[r²SCAN+rVV10] initially bare W(110), after adsorbing 4.7 S per nm², 0.85 nm² cell (remark: from a provisional projection): mean ICOHP of the intact back bonds to W before the modification (surface W bonded to 1 S of the added atoms) = -2.60 eV, mean ICOHP of the intact back bonds to W after the modification (surface W bonded to 1 S of the added atoms) = -2.45 eV